Calculated properties

We ran r²SCAN+rVV10 shifted to the HSE06 gap on Tl₃Ce₃ZrSe₈ in R3̄m, no. 166 and found that its RI at 589 nm (polarization ⊥ c) is 2.75 and its RI at 589 nm (along c) is 2.82.